| crystal | space group | case | measured | functional | remark | result |
|---|---|---|---|---|---|---|
| indium oxide In2O3 | C2/m | - | In2O3 (Ia-3): formation enthalpy = -1.93 eV/atom (298 K) | r2SCAN+D3(BJ)-ATM | doubtful: it includes the strain energy of another functional's geometry | enthalpy of formation -1.8 eV/atom |
| Ta6Nb intermetallic | R-3 | - | - | MACE-MPA-0 (machine-learned potential) | without LO-TO splitting | top zone-centre optical mode 154 cm^-1 |
| Ca2CdTeO6 | Fm-3m | - | - | MACE-MPA-0 (machine-learned potential) | - | softest optical mode frequency at q = 0 (negative if unstable) -237.5 cm^-1 |
| indium aluminum oxide InAlO3 | P21/m | - | - | HSE06 | - | mean distance d_avg of the 6 nearest atoms from the In site 2.181 Å |
| titanium tin oxide TiSnO4 | Cmmm | lattice parameters set to HfSnO4 values | - | PBEsol | - | calculated Eg^dir 1.318 eV |
| ordered In0.25Al0.75As0.25Sb0.75 | Cm | under biaxial strain of +2% in the (001) plane | - | r2SCAN | without LO-TO splitting | top zone-centre optical mode 329 cm^-1 |
| ordered In0.5Al0.5P | I-42d | - | - | LDA | without LO-TO splitting | top zone-centre optical mode 446 cm^-1 |
| B3 MgTe | - | uniaxially strained by +1.6% along [001] | - | r2SCAN | - | softest optical mode frequency at q = 0 (negative if unstable) 236.7 cm^-1; average lattice thermal conductivity at 300 K 19.74 W/m·K; in-plane (⊥ c) lattice thermal conductivity at 300 K 19.48 W/m·K; c-axis phonon thermal conductivity κph at T = 300 K 20.28 W/m·K; lattice thermal conductivity (κxx + κyy + κzz)/3 at 300 K with one isotope per element 21.00 W/m·K |